DFT results

| crystal | symmetry | theory | work function φ [eV] |
|---|---|---|---|
| Sc$_{4}$HfN$_{5}$(3 1 0) slab | I4/m, #87 | DFT (r2SCAN) | 2.29 |